Simulation summary

- (-111) facet of monoclinic HfO<sub>2</sub> bearing 2.3 terminal and 2.3 bridging hydroxyl (OH) groups per square nanometer, reaction Hf(NMe2)4 → Hf(NMe2)3* + NMe2* (Hf(NMe2)4 = tetrakis(dimethylamido)hafnium) at a full inhibitor layer of (dimethylamino)trimethylsilane (bound by SiMe3(NMe2) + H* → SiC3H9* + C2H7N; 3.1 per nm²), less one molecule per cell,, 1.31 nm² cell: HSE06-D3(BJ)//r2SCAN+rVV10 (remark: not checked against measurements; other bonds change too; the reference layer relaxed to a lower form) reaction energy with the products still adsorbed, referenced to the separated reactants -0.60 eV
- amorphous Si3N4 with 4.3 NH2 and 4.3 NH per nm², carrying the product of N-H* + MoCp2H2 → N-MoH2(C5H5)* + CpH, H2 adsorbed, 1.16 nm² cell: r2SCAN+rVV10 (remark: includes a rearrangement of the surface; one patch of a glass that a learned potential made; the slab has a lower form) adsorption-induced dipole moment per cell, positive if its positive end points away from the surface 0.22 e Å, zero-point correction to the adsorption energy, ΔE<sub>ZPE</sub> 0.18 eV, harmonic-limit adsorption entropy at 250 °C, 1 bar -131 J/(mol K)
- amorphous WO3 with 4.1 OH per nm² (a model of tungsten's native oxide), carrying the product of O-H* + Ru(dmpd)2 → O-Ru(dmpd)* + Hdmpd, reaction Ru(dmpd)* + H2 → RuH* + Hdmpd, 1.46 nm² cell: rev-vdW-DF2//r2SCAN+rVV10 (remark: not checked against measurements; a structure isn't fully relaxed; one patch of a glass that a learned potential made; the precursor's own reaction is doubtful) reaction energy to the fully separated products, referenced to the separated reactants 3.38 eV, gaseous product desorption energy 3.68 eV
- a-TiO<sub>2</sub>/O-Ru(C<sub>6</sub>H<sub>6</sub>)(chd·H)* with 4.1 OH nm⁻², formed via O-H* + Ru(C<sub>6</sub>H<sub>6</sub>)(chd) → O-Ru(C<sub>6</sub>H<sub>6</sub>)(chd·H)*, reaction Ru(C6H6)(chd·H)* + H2 → RuH(C6H6)(chd·H)* + H* (with that H on an atom that held the fragment), 1.46 nm² cell, gas at 10 Pa: transition-state theory on r2SCAN+rVV10 (remark: not checked against measurements; a by-product's leaving isn't counted; a lower path may exist; a product has no bond to the surface, and might desorb; one patch of a glass that a learned potential made; other bonds change too; the product can fall back, so it assumes a further step that takes 1 s; with estimated vibrations) log10 of the net rate per site in s⁻¹ at 150 °C, for this reaction in the absence of competing ones -9.2, log10 of the net rate per site in s⁻¹ at 250 °C, for this reaction in the absence of competing ones -9.1, log10 of the net rate per site in s⁻¹ at 350 °C, for this reaction in the absence of competing ones -9.1, log10 of the net rate per site in s⁻¹ at 450 °C, for this reaction in the absence of competing ones -9.1
- α-cristobalite SiO2(101) with 4.9 single silanols per nm², reaction O-H* + MoCl5 → O-MoCl4* + HCl at a full inhibitor layer of (dimethylamino)trimethylsilane (bound by SiMe3(NMe2) + H* → SiC3H9* + C2H7N; 2.5 per nm²), less one molecule per cell,, 1.63 nm² cell, gas at 10 Pa: transition-state theory on optB88-vdW//r2SCAN+rVV10 (remark: not checked against measurements; an unconfirmed saddle; with estimated vibrations) Arrhenius E<sub>a</sub> of the reaction from the adsorbed state at 400 °C 0.48 eV, log10 of the forward rate constant from the adsorbed state (s⁻¹) at 400 °C 7.2, base-10 logarithm of the reverse rate coefficient in s⁻¹ at 400 °C 10.8, log10 of the reactive uptake coefficient at 400 °C -3.2
- bare ruthenium(0001), bis(cyclopentadienyl)dimethylhafnium adsorbed on a full inhibitor layer of butanethiol (bound by BuSH → C4H9S* + ½ H2; 5.7 per nm²), less one molecule per cell,, 1.57 nm² cell: transition-state theory on r2SCAN+rVV10 (remark: not checked against measurements; with estimated vibrations) Arrhenius E<sub>a</sub> for molecular desorption at 250 °C 0.54 eV, log10 of the prefactor of molecular desorption in s⁻¹ at 250 °C 17.8, log10 of the molecular desorption rate constant in s⁻¹ at 150 °C 11.3, log10 of the molecular desorption rate constant in s⁻¹ at 250 °C 12.5
- disordered RuO2 layer on Ru(0001), with 3.8 OH per nm² (a model of ruthenium's native oxide), reaction RuCp2 → C10H9Ru* + H* (by C-H scission; RuCp2 = bis(cyclopentadienyl)ruthenium), 1.57 nm² cell: RPBE//r2SCAN+rVV10 (remark: r2SCAN+rVV10 missed its lab check on barriers; a higher saddle may lie on the way; a lower path may exist; its electronic state is in doubt; one patch of a glass that a learned potential made) ΔE‡ (from the adsorbed state) 3.01 eV, saddle-point energy relative to the isolated reactants 3.42 eV
- a-MoO<sub>3</sub> surface (4.1 OH nm⁻²) representing the native oxide of molybdenum, H2O adsorbed on a full inhibitor layer of 3-hexyne (bound by hexyne + H* → C6H11*; 2.7 per nm²), 1.46 nm² cell, gas at 10 Pa: transition-state theory on HSE06-D3(BJ)//r2SCAN+rVV10 (remark: r2SCAN+rVV10 missed its lab check on layers' densities and losses; one patch of a glass that a learned potential made) log10 θ<sub>eq</sub> of the intact molecule at 250 °C, neglecting reactions -5.7
- bare (100) face of TiN, reaction RuO4 → RuO3* + O* at a full inhibitor layer of 1-hexyne (bound by BuCCH → C6H9* + ½ H2; 5.6 per nm²), less one molecule per cell,, 1.78 nm² cell: optB88-vdW//r2SCAN+rVV10 (remark: not checked against measurements; a surface atom is drawn up, over an unknown barrier; its electronic state is in doubt; the inhibitors move aside, over an unknown barrier; the top may be a constrained point on the way into the layer; the top of the way in, as none of the reaction's own was located) saddle-point energy relative to the isolated reactants -0.71 eV, ΔE<sub>TS</sub>, inhibited minus uninhibited surface, each at its best site 5.36 eV
- bare tungsten(110), reaction Hf(NMe2)4 → Hf(NMe2)3* + NMe2* (Hf(NMe2)4 = tetrakis(dimethylamido)hafnium) at a full inhibitor layer of imidazole (bound by imidazole → C3H3N2* + ½ H2; 6.1 per nm²), 1.48 nm² cell: r2SCAN+rVV10 (remark: not checked against measurements; from a constrained structure, not a true saddle) saddle-point energy relative to the isolated reactants 4.73 eV, ΔE‡ (from the adsorbed state) 5.47 eV, ΔE<sub>TS</sub>, inhibited minus uninhibited surface, each at its best site 8.31 eV
- bare β-Mo2N(001), (dimethylamino)trimethylsilane adsorbed, 1.44 nm² cell: rev-vdW-DF2//r2SCAN+rVV10 (remark: not checked against measurements; its electronic state is in doubt; r2SCAN+rVV10's magnetism here may be an artefact; the slab has a lower form) adsorption energy for molecular (undissociated) adsorption, negative if favourable -1.35 eV
- bare copper(100), inhibitor layer of butanethiol (bound by BuSH → C4H9S* + ½ H2), 1.01 nm² cell, 1.0 molecules per nm²: r2SCAN+rVV10 average S-Cu bond length to the surface 2.29 angstrom, mean charge of a molecule's largest adsorbed fragment from Bader analysis -0.42 e, supercell dipole moment change from the uninhibited surface, positive when the positive end points to the vacuum 0.47 e Å
- bare Co(0001), reaction CoCp2 → Co(C5H5)* + C5H5* (CoCp2 = bis(cyclopentadienyl)cobalt) at a full inhibitor layer of acetic acid (bound by AcOH → C2H3O2* + ½ H2; 6.8 per nm²), less one molecule per cell,, 1.47 nm² cell: rev-vdW-DF2//r2SCAN+rVV10 (remark: not checked against measurements; a structure isn't fully relaxed; from a constrained structure, not a true saddle; the inhibitors move aside, over an unknown barrier) saddle-point energy relative to the isolated reactants 3.77 eV, ΔE<sub>TS</sub>, inhibited minus uninhibited surface, each at its best site 4.63 eV
- bare Rh(111), reaction Hf(NMe2)4 → Hf(NMe2)3* + NMe2* (Hf(NMe2)4 = tetrakis(dimethylamido)hafnium) at a full inhibitor layer of (dimethylamino)trimethylsilane (bound by SiMe3(NMe2) → SiC5H14N* + ½ H2; 2.0 per nm²), 0.99 nm² cell, gas at 10 Pa: transition-state theory on r2SCAN+rVV10 (remark: not checked against measurements; a surface atom is drawn up, over an unknown barrier; from a constrained structure, not a true saddle; r2SCAN+rVV10's magnetism here may be an artefact; with estimated vibrations) log10 of the frequency factor for reaction of the adsorbed molecule in s⁻¹ at 250 °C 8.5, log10 of the forward rate constant from the adsorbed state (s⁻¹) at 250 °C -27.8
- pristine amorphous Al<sub>2</sub>O<sub>3</sub>, reaction Ru(EtCp)2 → Ru(EtCp)* + EtCp* (Ru(EtCp)2 = bis(ethylcyclopentadienyl)ruthenium) at a full inhibitor layer of aniline (bound by aniline → C6H6N* + H*; 2.7 per nm²), less one molecule per cell,, 1.11 nm² cell: r2SCAN+rVV10 (remark: an unconfirmed saddle; one patch of a glass that a learned potential made) atoms-in-molecules (AIM) charge of the reacting O atom at the transition state -1.61 e, atoms-in-molecules (AIM) charge of the reacting Al atom at the transition state 2.54 e, atoms-in-molecules (AIM) charge of the reacting Ru atom at the transition state 0.71 e
- Mo(110) surface covered by half a monolayer of oxygen on triply coordinated sites in a (2×1) pattern, bis(ethylcyclopentadienyl)ruthenium adsorbed, 1.12 nm² cell: r2SCAN+rVV10 adsorption-induced dipole moment per cell, positive if its positive end points away from the surface 0.51 e Å, adsorption-induced work function change -0.82 eV, zero-point correction to the adsorption energy, ΔE<sub>ZPE</sub> -0.01 eV, harmonic-limit adsorption entropy at 250 °C, 1 bar -181 J/(mol K)
- amorphous Ta2O5 with 4.7 OH per nm², carrying the product of O-H* + Mo(NtBu)2(NMe2)2 → O-Mo(NtBu)2(NMe2)* + HNMe2, reaction Mo(NtBu)2(NMe2)* + H2 → MoH(NtBu)2* + HNMe2, 1.27 nm² cell, gas at 10 Pa: transition-state theory on rev-vdW-DF2//r2SCAN+rVV10 (remark: not checked against measurements; one patch of a glass that a learned potential made; the reference surface relaxed to a lower form; the slab has a lower form) Arrhenius E<sub>a</sub> of the reaction from the adsorbed state at 250 °C 1.10 eV, log10 of the forward rate constant from the adsorbed state (s⁻¹) at 250 °C -0.5, base-10 logarithm of the reverse rate coefficient in s⁻¹ at 250 °C 1.6, −k<sub>B</sub> d ln k<sub>des</sub>/d(1/T) of the gaseous product at 250 °C 1.03 eV, log10(k<sub>des</sub>/s⁻¹) of the gaseous product at 250 °C 7.6, log10 of the reactive uptake coefficient at 250 °C -13.6
- H-terminated Si<sub>0.5</sub>Ge<sub>0.5</sub>(100)-(2×1) (one H per dimer atom), (cyclopentadienyl)tris(dimethylamido)hafnium adsorbed, 1.22 nm² cell: transition-state theory on r2SCAN+rVV10 (remark: not checked against measurements; one random arrangement of the alloy) log10 of the molecular desorption rate constant in s⁻¹ at 150 °C 12.1
- bare tetragonal W2N(001), of the β-Mo2N type, bis(ethylcyclopentadienyl)ruthenium adsorbed on a full inhibitor layer of (dimethylamino)trimethylsilane (bound by SiMe3(NMe2) → SiC5H14N* + ½ H2; 2.0 per nm²), less one molecule per cell,, 1.46 nm² cell, gas at 10 Pa: transition-state theory on r2SCAN+rVV10 (remark: not checked against measurements; its electronic state is in doubt; the slab has a lower form; with estimated vibrations) log10 θ<sub>eq</sub> of the intact molecule at 250 °C, neglecting reactions -2.3
- bare ruthenium (0001) vs. bare amorphous Al<sub>2</sub>O<sub>3</sub>, initial uptake of tricarbonyl(trimethylenemethane)ruthenium with no inhibitor, precursor at 10 Pa: transition-state theory on rev-vdW-DF2//r2SCAN+rVV10 (no better than guessing on published processes) (remark: this method missed its lab check on sticking probabilities; first steps on ideal surfaces, not a film's selectivity; one patch of a glass that a learned potential made; the limits are for a further step that takes 1 s or no time; this approach missed its lab check on selectivity; uptake on Ru(0001) may be too high) lower bound of the common logarithm of the ratio of the uptake rate on Ru(0001) to that on clean Al<sub>2</sub>O<sub>3</sub> at 150 °C 0.7, lower bound of the common logarithm of the ratio of the uptake rate on Ru(0001) to that on clean Al<sub>2</sub>O<sub>3</sub> at 250 °C 1.6, lower bound of the common logarithm of the ratio of the uptake rate on Ru(0001) to that on clean Al<sub>2</sub>O<sub>3</sub> at 350 °C 2.2, upper limit of the common logarithm of the uptake rate on Ru(0001) relative to bare Al<sub>2</sub>O<sub>3</sub> at 150 °C 6.7, upper limit of the common logarithm of the uptake rate on Ru(0001) relative to bare Al<sub>2</sub>O<sub>3</sub> at 250 °C 6.1, upper limit of the common logarithm of the uptake rate on Ru(0001) relative to bare Al<sub>2</sub>O<sub>3</sub> at 350 °C 5.7
- Si(100)-(2×1), with one H on each dimer atom, reaction MoO2(acac)2 → MoC10H14O5* + O* (MoO2(acac)2 = bis(acetylacetonato)dioxomolybdenum), 2.36 nm² cell: HSE06-D3(BJ)//r2SCAN+rVV10 (remark: r2SCAN+rVV10 missed its lab check on barriers) ΔE‡ (from the adsorbed state) 0.77 eV, saddle-point energy relative to the isolated reactants -0.25 eV